Calculated properties

WMoPt2 (I4/mmm); DFT-PBEsol; longitudinal sound velocity vl (polycrystalline): 5.341 km/s; polycrystalline shear wave velocity: 2.951 km/s; Debye temperature (elastic): 397.1 K
Ag2ScY (Fm-3m); PET-OMat-S (machine-learned potential); longitudinal sound velocity vl (polycrystalline): 3.804 km/s; polycrystalline shear wave velocity: 1.755 km/s; Debye temperature (elastic): 209.2 K
AlCuCoNb (F-43m); DFT-PBEsol; longitudinal sound velocity vl (polycrystalline): 5.935 km/s; polycrystalline shear wave velocity: 2.724 km/s; Debye temperature (elastic): 387.2 K
Ba2Ir2CoRhB4 (C222); DFT-HSE06; longitudinal sound velocity vl (polycrystalline): 4.717 km/s; polycrystalline shear wave velocity: 2.739 km/s; Debye temperature (elastic): 351.8 K